fluorinated silica glass (SiOF) at 7 at.% F (simulated as Si₃₆F₈O₆₈), reaction Si-O + NH3 → Si-NH2 + H-O of one molecule with one Si-O bond, for a single 1.61 Å bond selected for its low transition-state energy, attacked Si coordinated by 1 F and 3 O, leaving O by 2 Si, Si–O–Si angle 135° | r2SCAN+rVV10 (remark: barely checked against measurements; the glass is a bond-switching model; probably about 0.2 eV too low, to judge by coupled cluster on molecules) | saddle-point energy (isolated molecule + pristine glass taken as zero) 0.64 eV
amorphous SiO₂ with 4.1 OH/nm², reaction O-H* + Ti(NMe2)4 → O-Ti(NMe2)3* + HNMe2 (Ti(NMe2)4 = tetrakis(dimethylamido)titanium), 1.45 nm² of surface per supercell | rev-vdW-DF2//r2SCAN+rVV10 (remark: r2SCAN+rVV10 missed its lab check on barriers; a higher saddle may lie on the way; an unconfirmed saddle; one patch of a glass that a learned potential made; the saddle may be that of another motion; the slab has a lower form) | TS energy relative to separated reactants -1.20 eV | greatest barrier out of a local minimum on the reaction path 0.03 eV